First-principles data

RPBE//rev-vdW-DF2 gives CH3CH2I* dissociation to CH3CHI* + H* on CH2CHCH2/Rh(111) with 3.0 CH2CHCH2 species/nm² (supercell area of 1.01 nm²) (remark: the barrier may be too high, as the path starts above the reactants' lowest state; any barrier to entering the layer is left out) an ETS − E(gas-phase reactant) of 1.76 eV.